HSE06 run on α-quartz O2Si in P3_221, #154, Hf incorporated on the Si sublattice next to C incorporated on the O sublattice (remark: C_O–Hf_Si(+1) may not be converged; the host may rearrange around C_O–Hf_Si(+1)) finished: trap level Et − Ev (0/+) = 3.10 eV, trap depth Ec − Et (0/+) = 4.68 eV
r²SCAN run on Cu3O2(11-20) slab in R-3m, #166, terminated by a half layer of Cu over CuO2 finished: directionally averaged tensile surface stress = -1.0 N/m
r²SCAN+rVV10 with HSE06 band edges run on CuIn3P2Te2 in P-4m2, interstitial H finished: trap level Et − Ev (-/+) = 0.51 eV, trap depth Ec − Et (-/+) = 0.30 eV
HSE06 run on MgSe4Zn3 in P-43m, #215, Se vacancy finished: trap level Et − Ev (0/2+) = 1.59 eV, trap depth Ec − Et (0/2+) = 1.04 eV
r²SCAN+U run on pyroxene Ge2MnNaO6(110) slab, terminated by O over MnO finished: local magnetic moment of the topmost Mn atoms = 3.25 μB
r²SCAN run on CdS2Zn(010) slab in Cm, #8, terminated by CdS2Zn over CdS2Zn, from the bulk band edges finished: electron affinity = 4.29 eV
r²SCAN run on BiO6PZn2 in Pnma, #62 finished: formation energy from the elements = -1.90 eV/atom
r²SCAN run on Sr5Mo2N7 in P-1, (010) surface, ending in Sr over N and N finished: Δz of surface Sr (positive away from the slab center) = -0.19 angstrom
HSE06 run on LaxY1−xVO4 (x = 0.125) in I4_1/amd, #141, random alloy finished: computed band gap = 4.50 eV
r²SCAN with HSE06 band edges run on HO8P2RbZn2 in P-1, #2, interstitial Rb (remark: further charges may be stable) finished: trap level Et − Ev (0/+) = 4.85 eV, trap depth Ec − Et (0/+) = 1.11 eV
HSE06 run on B4Fe3LaO12(11-23) slab in R32, #155, terminated by 2 O (out of 3 O) over B, a half layer of Fe, O, a half layer of O, Fe, a half layer of B, O (out of LaO), a half layer of O and 3 O, from the bulk band edges finished: E_vac − E_VBM = 7.73 eV
PBE0 run on monoclinic HfO2 in P21/c, Ba on Hf's site next to In on Hf's site finished: metastable trap level Et − Ev (3-/2-) = 2.46 eV